{"formula": "H-Ge(111) surface with each top Ge atom singly terminated", "case": "etch step (*Ge)Ge(OH)3 + H2O(g) + NH3(g) → *GeH + Ge(OH)4(g) + NH3(g) (H2O breaking the last Ge-Ge back bond, with NH3 as the proton's relay; once the site has reacted with 2 H2O), supercell cross-section 1.25 nm²", "xc": "r2SCAN+rVV10", "remark": "may include the relief of strain in an etched pit", "ΔE_ZPE (separated reactants → separated products) [eV]": -0.03}
{"formula": "clean β-Mo2N(001)", "case": "etch step NF3(g) → 3 F (each on 1 Mo) + N (on 5 Mo) (NF3 breaking its N-F bond), 1.44 nm^2 surface supercell", "xc": "r2SCAN+rVV10", "remark": "its electronic state is in doubt; r2SCAN+rVV10's magnetism here may be an artefact; the surface is metastable, as it has a lower form", "zero-point energy correction to the reaction energy, from separated reactants to product [eV]": -0.03}
{"formula": "amorphous Si42C10O64 cell representing H-free SiOC with 9 at.% C", "case": "reaction Si-O + HBr → Si-Br + H-O of one molecule with one Si-O bond, for one representative 1.66 Å Si–O bond, attacked Si coordinated by 3 O and 1 C, leaving O by 2 Si, Si–O–Si angle 129°", "xc": "r2SCAN+rVV10", "remark": "the glass is a bond-switching model; the attacked bond doesn't fully break", "zero-point vibrational energy correction to the reaction energy (isolated molecule and bare glass as reactants) [eV]": 0.16}
{"formula": "F-Si(110) surface with each top Si atom singly terminated", "case": "etch step (*Si)(*SiF)2SiF + Cl(g) → (*Si)(*SiF)SiClF + *SiF• (Cl• breaking the Si-Si chain bond), supercell cross-section 1.25 nm²", "xc": "r2SCAN+rVV10", "remark": "other bonds change too; without the halogen atom's spin-orbit coupling", "ZPE correction to the reaction energy (separated reactants → product) [eV]": 0.07}
{"formula": "clean ZrN(100) slab", "case": "etch step *NH2 + *NH → *N + NH3(g) (NH3 forming from NH2 and a neighbouring NH; once the site has reacted with 3 HF), 1.36 nm^2 surface supercell", "xc": "r2SCAN+rVV10", "remark": "its electronic state is in doubt; the initial surface may have a lower form", "zero-point correction to the reaction energy to the separated products [eV]": -0.06}
{"formula": "(0001)-oriented β-Si3N4 covered by NH2 and NH species at respective areal densities of 6.0 and 6.0 per nm²", "case": "etch step (*N)2(*NH)SnF + HCl(g) → (*N)2SnClF···*NH2 (HCl adding across the Sn-N back bond (to *NH); Sn in place of the reacting Si atom), supercell cross-section 1.50 nm²", "xc": "r2SCAN+rVV10", "ZPE correction to the reaction energy (separated reactants → product) [eV]": 0.18}
{"formula": "Ru(10-10) at a terrace loading of 6.5 Cl/nm²", "case": "etch step *RuOCl + *Cl → RuOCl2(g) (the Ru is an adatom, and takes Cl from the terrace), 0.92 nm^2 surface supercell", "xc": "r2SCAN+rVV10", "remark": "r2SCAN+rVV10's magnetism here may be an artefact; the open-shell product is less sure", "zero-point correction to the reaction energy to the separated products [eV]": -0.06}
{"formula": "hydroxylated anatase TiO2(001) with 4.7 terminal OH/nm²", "case": "reaction O-H* + TiI4 → O-TiI3* + HI (first ligand exchange), periodic surface cell, 1.28 nm²", "xc": "r2SCAN+rVV10", "ZPE(separated products) − ZPE(separated reactants) [eV]": -0.14}